Calculated properties

crystal; symmetry; system; functional; remark; net spin magnetic moment per cell [μB]; largest atomic spin magnetic moment [μB]
KNiAu3C6N6; P312; B substituting for C, 1 in 12; r²SCAN+rVV10; -; 3; 1.708
BiSbSeTe₂; -; Br_Te defect (next to 3 Bi) in a sheet, 12.5% Br; HSE12s; doubtful; 0.500; 0.049
Sr2ZnO3; Immm; P substituting for O (next to 1 Zn), 1 in 15; DFT (r2SCAN); -; 1; 0.365
Ca₅MnSe₆; C2/m, No. 12; As_Se defect (site 2 of 2), 1 in 18; N12; -; 14; 4.286
Ba2LaTaO6; R-3; Fe substituting for Ta, 1 in 4; r²SCAN+rVV10; -; 3; 2.606
Sr₂YAsO₆; R3̄, No. 148; neutral Liᵢ defect, 30-atom cell; AK13; -; 1.011; 0.298
LiZrRhSn; F4̄3m, No. 216; neutral V_Rh defect, 32-atom cell; DFT (PBEsol); -; 0.969; 0.059
LiBiF4; I41/a; S substituting for F, 1 in 16; r²SCAN+D4; -; 1; 0.690
FrNa2P; Pmmn; C substituting for P, 1 in 8; DFT (r2SCAN); -; 1.074; 0.742
Bi₂Sb₂S₃Te₃; -; Zr_Bi defect in a sheet, 1 in 4; DFT (r2SCAN); doubtful; 0.333; 0.041
MgV2O6; C2/m; Br substituting for O (2-fold site), 1 in 36; DFT (r2SCAN); -; 0.998; 0.881
YWN3; R3c; neutral Y vacancy, 40-atom cell; DFT (PBEsol); doubtful: the moment doesn't fit the electron count, so bands are partly filled on this k-mesh; 1.515; 0.098